DFT results

Within AM05, a Se dopant on an O site (next to 2 Ru and 1 W) in ruthenium tungsten oxide (RuWO$_5$) (Amm2) (1/20 substitution) (remark: doubtful: it includes the strain energy of another functional's geometry) is found to have a substitutional energy of 3.74 eV.